{"compound": "MoS8V2W", "space_group": "Pmm2, orthorhombic", "method": "LDA", "remark": "doubtful: it includes the strain energy of another functional's geometry", "formation energy [eV atom⁻¹]": -1.05}
{"compound": "cubic KO3Ta", "measured": "electron mass 0.8 m_e (perovskite, density-of-states, Seebeck coefficient)", "method": "PBEsol", "electron band mass [mₑ]": 0.39}
{"compound": "Hg7Se5Te2", "space_group": "R3m", "method": "Stillinger-Weber (force field)", "volume [Å3/atom]": 29.7}
{"compound": "Cd2O8Sn3", "space_group": "C2/m, monoclinic", "method": "r2SCAN", "volume [Å3/atom]": 13.7}
{"compound": "NbV5", "space_group": "P-3m1", "system": "-2% uniaxial strain along [0001]", "method": "MACE-MPA-0 (machine-learned potential)", "volume [Å3/atom]": 14.1}
{"compound": "Ga3Pt5", "space_group": "Pbam, orthorhombic", "system": "uniaxial [001] strain of -2%", "method": "rMS-RPBEl", "calculated VBM–CBM gap [eV]": 0.00}
{"compound": "Hf5In3", "space_group": "Cmmm", "method": "r2SCAN-L", "density of electronic states g(E) within roughly 0.2 eV on either side of the Fermi level [states/eV per atom]": 0.695}
{"compound": "Al2Te5", "space_group": "C2/m, monoclinic", "system": "in the Tl2Te5 lattice", "method": "r2SCAN", "density of electronic states g(E) within roughly 0.2 eV on either side of the Fermi level [states/eV per atom]": 0.319}
{"compound": "MgS", "space_group": "P6_3mc, hexagonal", "method": "PBEsol", "harmonic mean of the directional hole effective masses [mₑ]": 0.745}
{"compound": "Ag2Cl4Mn", "space_group": "I-4, tetragonal", "method": "evGW0@r2SCAN", "calculated VBM–CBM gap [eV]": 4.38}
{"compound": "MgRhSc2", "space_group": "P4/mmm, tetragonal", "method": "r2SCAN", "density ρ [g/cc]": 4.512, "mean NN distance [angstrom]": 2.885, "cell parameter a [angstrom]": 3.265, "c lattice constant [angstrom]": 7.493, "Rh-site bond length averaged over the 8 nearest neighbours [angstrom]": 2.788}
{"compound": "Ti3Cu2In3", "space_group": "P-62m", "method": "r2SCAN", "remark": "doubtful", "formation energy [eV atom⁻¹]": -0.20}